Calculated properties

With r2SCAN molecular dynamics, we obtain for the recoil ejection of SiF3 from the surface of hydrogen-terminated silicon (110) surface (one H per topmost atom) after uptake of 4.8 HF per square nanometer (single 5.905 eV recoil event, entire SiF₃ fragment knocked perpendicularly away from the surface, initially held by 1 Si–Si bond with its Si atom 1.43 Å lower than the highest atom, lateral cell area 1.25 nm², 0 K) a largest slab-atom displacement at the moment the ejected SiF₃ comes clear of 0.91 Å.